Calculated properties

Formula  Case  Theory  Remark  Vibrational frequency in the harmonic approximation [cm⁻¹]
low-cristobalite SiO₂(101) (single-silanol coverage: 4.9 nm⁻²)  band of the O-H stretch of OH bonded to Si (the higher in wavenumber of 2 such; one mode per cell) at the reacting site after the step Y-O-H* + HfCl4 → Y-O-HfCl3* + HCl (earlier: YCp3 binds at O-H and loses Cp as CpH, then H2O replaces the grafted group's Cp with OH, releasing CpH (twice)), computational cell 1.6 nm² in area  rev-vdW-DF2  such values missed their lab check in r2SCAN+rVV10; one OH had gained or lost an atom beforehand, which the equation doesn't show; the product may have lower forms  3722